ordered TaSi0.5Ge0.5 in Pmm2; PBEsol; electronic density of states near the Fermi level (within about 0.4 eV) 0.404 states/eV per atom
In2GaAlSb4 in Pm; PBE; ρ_calc 5.078 g cm⁻³; average distance from each atom to its closest neighbor 2.745 Å; length of lattice vector a 7.478 Å; b-axis lattice constant 4.538 Å; unit-cell edge length c 7.838 Å; β (conventional cell) 90.00 °